Calculated properties

compound, symmetry, system, theory, remark, binding-energy shift of the Al 2p photoemission peak from its position in the defect-free material [eV]
alpha-Al₂O₃, "R3̄c, No. 167", "Cᵢ defect, charge 0, atom: Al with 5 O at 1.84 to 2.08 Å and 1 C at 1.91 Å, 1.9 Å from the defect", HSE06 ΔSCF on r2SCAN geometries, "such values missed their lab check, which had only other elements", -0.93